First-principles data

When the reaction HfCl4 → HfCl3* + Cl* at a full inhibitor layer of bis(dimethylamino)dimethylsilane (bound by SiMe2(NMe2)2 → SiC6H17N2* + ½ H2; 1.2 per nm²) on bare platinum(111) (1.67 nm² supercell, gas pressure 10 Pa) is calculated with transition-state theory on rev-vdW-DF2//r²SCAN+rVV10 (remark: not checked against measurements; with estimated vibrations), the kB T² d ln k/dT for the reaction from the adsorbed state at 250 °C is 0.45 eV, the log10 k_fwd (k_fwd in s⁻¹, adsorbed reactant) at 250 °C is 8.8, the log10 kr (reverse reaction, kr in s⁻¹) at 250 °C is 11.4 and the log10(r_fwd / s⁻¹) per site at 250 °C, reverse reaction neglected is 4.1.
We ran DFT (PBEsol) on Pt_5 on clean monoclinic HfO₂(1̄11) (most favorable adsorption geometry found, cluster unreacted with the surface) (remark: the same calculation in r2SCAN+rVV10 missed its lab check) and found that its formation energy per metal atom (reference: bulk metal) is 1.68 eV and its energy cost of dividing into two surface-bound clusters with 3 and 2 atoms is 2.23 eV.
When the F_C–N_C center in 4H-SiC [No. 186] (4H polytype, charge +1, spin 1/2, on the hexagonal site of C and the quasi-cubic site of C, about C1 symmetry, nucleus: F with 1 Si at 1.61 Å, part of the defect, 2.24 Å from the atom with the most spin) is calculated with hybrid DFT (HSE06) (remark: this charge is never the stable one; in a test radical the isotropic part was over 25% off the all-electron value), the isotropic ¹⁹F hyperfine coupling constant is 233 MHz and the ¹⁹F axial hyperfine parameter (A∥ − a_iso)/2 is 45.7 MHz.
We ran optB88-vdW on rev-vdW-DF2 geometries on an ordered monolayer of the sulfonic acid C6H6O3S (R-SO3H → RSO3* + H*, R = phenyl, H* on a surface anion) on clean α-Al₂O₃(0001) surface (remark: this kind of calculation missed its lab check; at one density or more, includes a rearrangement of the surface) and found that its most stable coverage by energy per molecule (among 2.56, 3.41 and 5.11) is 2.56 molecules/nm².
We ran HISS on nitrogen vacancy near the Si₃N₄/Si(001) interface (z = 2.1 Å into a-Si₃N₄ (z = 0 at interface 1), bonding neighbors: 3 Si) (remark: one site in one model; one charge is only metastable; the same calculation in HSE06 missed its lab check) and found that its ε(0/-1) − E_VBM, Si is 1.70 eV.
We ran r²SCAN + T-matrix and Boltzmann transport on interstitial Na in diamond-cubic Ge [Fd-3m] (charge +1, no free-carrier scattering, 1e20 defects/cm³) (remark: this method missed its lab check on dopants that give free carriers) and found that its mean phonon-defect scattering rate at 0.5 THz (force-constant perturbation only) is 0.0057 ns⁻¹, its mean phonon-defect scattering rate at 1 THz (force-constant perturbation only) is 0.11 ns⁻¹, its mean phonon-defect scattering rate at 1.5 THz (force-constant perturbation only) is 0.80 ns⁻¹, its mean phonon-defect scattering rate at 2 THz (force-constant perturbation only) is 14 ns⁻¹, its mean phonon-defect scattering rate at 3 THz (force-constant perturbation only) is 65 ns⁻¹ and its mean phonon-defect scattering rate at 4 THz (force-constant perturbation only) is 34 ns⁻¹.
We ran harmonic transition-state theory on RPBE//rev-vdW-DF2 on the reaction Ti(N(CH3)2)2(Cp)* → Ti(N(CH3)2)2* + (Cp)* on Al-terminated γ-TiAl(110) (remark: may include the slab's own magnetism; the saddle has no imaginary mode on a rigid slab; DFT didn't follow the whole path) and found that its base-10 logarithm of the per-site reverse rate constant in s⁻¹ at 300 °C and unit coverages is 3.7.
When the reaction [C2H2N3]* + MoCl5 → Cl* + [C2H2N3]MoCl4 at a full inhibitor layer of 1,2,4-triazole (bound by triazole + NH2* → C2H2N3* + NH3; 3.4 per nm²) on amorphous Si₃N₄ with 4.3 NH₂ and 4.3 NH per 100 Å² of surface (simulation cell cross-section 1.16 nm²) is calculated with HSE06-D3(BJ)//r²SCAN+rVV10 (remark: not checked against measurements; from a constrained structure, not a true saddle; its edge-sharing tetrahedra may be unusually reactive; one patch of a glass that a learned potential made; the slab has a lower form), the transition-state energy relative to the separated reactants is 0.97 eV and the activation barrier relative to the adsorbed state is 2.52 eV.